Simulation summary

Compound; Space group; System; Functional; Remark; Result
MgNi2AgGe2; No. 31; -; PET-OMat-S (machine-learned potential); -; compression modulus 102 GPa
Cu2S; P43212; (001) surface, 10.4 Å film; PBEsol+D3(BJ); doubtful: it includes the strain energy of another functional's geometry; surface energy 1.1 J m⁻²
YNbV5Sn6; No. 35; -; DFT (r2SCAN); -; formation enthalpy -0.3 eV atom⁻¹
LaHg; No. 123; +3% biaxial strain in the (001) plane; DFT-PBEsol; -; "lattice constant a 3.957 Å; c 3.667 Å"
PtAg3; Pm-3m; -; DFT-PBE; -; "DOS within ~0.2 eV of E_F 0.289 states/eV per atom; Fermi velocity averaged over the Fermi surface 8.425 10⁵ m/s"
Si3CGe2; Cm; B substituting for C (site 2 of 2), 1 in 6; PET-MAD-S 1.6 (machine-learned potential); -; substitution energy -0.7 eV
WTe2; -; isolated sheet; LAK; -; calculated E_g 1.4 eV
HfTiGe2Si2; No. 22; Zr atom occupying a Ti lattice site, on 1 of 6 sublattice sites; DFT-PBE; -; DOS within ~0.4 eV of E_F 0.356 states/eV per atom